Computed values

| Formula | Symmetry | Theory | Cd-site bond length averaged over the 2 nearest neighbours [Å] |
|---|---|---|---|
| monoclinic Sn$_{3}$CdO$_{4}$ | Cm, No. 8 | rev-vdW-DF2 | 2.282 |